Computed values

Compound  System  Functional  Remark  Electric quadrupole interaction constant C_Q(⁶⁷Zn) [MHz]
low-density amorphous InGaZnO4 (4.75 g/cm³)  Zn atom (bonded to 4 O at 1.90 to 2.12 Å), undefected host, quenched structure no. 8  HSE06 on r2SCAN geometries  such values missed their lab check; a learned potential made the glass  19.3